First-principles data

At the DFT-HSE06 level, Li2MnSnCl6 (space group R3) shows a max abs(m) in Mn atomic spheres of 4.51 μB.
At the r2SCAN+rVV10 level, K5OIBr2 (space group #71) shows a dNN(K–O) of 2.55 Å, a dNN(K–Br) of 3.26 Å and a dNN(K–I) of 3.77 Å.